According to rVV10, TiReS3Se [R3m] has a volume of 19.2 Å³/atom.

According to r²SCAN, In12Mn [Im-3] has a volume of 25.0 Å³/atom.

At the PET-MAD-S 1.6 (machine-learned potential) level, MoRu2TiN4 [P-3m1] (at a pressure of 12 GPa) shows a volume of 9.4 Å³/atom.

At the r²SCAN level, Ag5Sc [C2/m] shows a volume of 17.9 Å³/atom.

According to GGA-PBEsol, ZnUSr2O6 [Fm-3m] has a volume of 13.8 Å³/atom.

At the PET-OMat-S (machine-learned potential) level, Ga7As6Sb [R3m] (ε_biax = +2% in the (0001) plane) shows a volume of 25.5 Å³/atom.

According to GGA-PBEsol, Zr3W2N5 [P-6m2] has a volume of 11.2 Å³/atom.

At the MACE-MPA-0 (machine-learned potential) level, ordered inverse spinel TiMg2O4 shows a volume of 11.1 Å³/atom.